Calculated properties

transition-state theory on optB88-vdW//r2SCAN+rVV10 predicts that the reaction AlMe3 → C3H8Al* + H* (by C-H scission; AlMe3 = trimethylaluminium) at a full inhibitor layer of butanethiol (bound by BuSH → C4H9S* + ½ H2; 6.1 per nm²) on bare Cu(111) surface (1.48 nm² cell, gas at 10 Pa) (remark: not checked against measurements; a structure isn't fully relaxed; from a constrained structure, not a true saddle; includes a rearrangement of the surface; the inhibitors move aside, over an unknown barrier; with estimated vibrations) has a log10 of the forward rate constant from the adsorbed state (s⁻¹) at 250 °C of -18.8.
transition-state theory on rev-vdW-DF2//r2SCAN+rVV10 gives the reaction O-H* + RuO4 → O-RuO3(OH)* on methylated amorphous SiO2 (a model of SiOCH), with 2.8 Si-CH3 and 1.4 OH per nm² (1.45 nm² cell, gas at 10 Pa) (remark: this method missed its lab check on sticking probabilities; a lower, reacted state exists; one patch of a glass that a learned potential made; the slab may have a lower form; with estimated vibrations) a log10 of the forward rate constant from the adsorbed state (s⁻¹) at 250 °C of 0.0.
transition-state theory on rev-vdW-DF2//r2SCAN+rVV10 gives the reaction SiH3(NiPr2) → SiH3* + NiPr2* (SiH3(NiPr2) = (diisopropylamino)silane) on bare W(110) surface (1.13 nm² cell, gas at 10 Pa) (remark: this method missed its lab check on sticking probabilities; with estimated vibrations) a log10 of the forward rate constant from the adsorbed state (s⁻¹) at 250 °C of 7.7.
transition-state theory on optB88-vdW//r2SCAN+rVV10 gives the reaction Mo(CO)6 → MoC6O6(NH2)* (in which the surface's Si-N bond parts, with what it took from the surface in brackets) at a full inhibitor layer of benzenethiol (bound by PhSH + NH2* → C6H5S* + NH3; 3.4 per nm²), less one molecule per cell, on a-Si3N4 with an areal density of 4.3 per nm² for NH2 and 4.3 per nm² for NH (1.16 nm² cell, gas at 10 Pa) (remark: not checked against measurements; its edge-sharing tetrahedra may be unusually reactive; one patch of a glass that a learned potential made; the slab has a lower form; with estimated vibrations) a log10 of the forward rate constant from the adsorbed state (s⁻¹) at 250 °C of -3.4.